First-principles data

Crystal & Symmetry & System & Method & Remark & Calculated smallest direct gap [eV] \\
\hline
ordered Si$_{0.5}$Ge$_{0.5}$ & Pmm2, No. 25 & - & GFN1-xTB (tight binding) & - & 0.283 \\
B$_{3}$InN$_{3}$P & Pmm2, No. 25 & - & HSE06@PBE & - & 1.506 \\
ordered Sn$_{0.25}$Ge$_{0.75}$O$_{2}$ & Cmmm, No. 65 & - & r2SCAN+D3(BJ) & - & 2.007 \\
O$_{2}$SnZn & Pmma, No. 51 & - & r2SCAN+rVV10 & doubtful: the gap is so narrow that the bands may be crossed or inverted & 0.105 \\
ScInO3 & R3c & - & B3LYP & - & 4.533 \\
ordered ZrGe$_{0.5}$Si$_{0.5}$O$_{4}$ & I$\bar{4}$, No. 82 & +1.5% biaxial strain in the (110) plane & HSE06@PBE & - & 6.108 \\
ordered AlP$_{0.25}$Sb$_{0.75}$ & Pmm2, No. 25 & -1% biaxial strain in the (001) plane & HSE06@PBE & - & 1.247 \\
gallium(II) sulfide & - & free-standing 2D crystal & DFT-LDA & - & 3.058 \\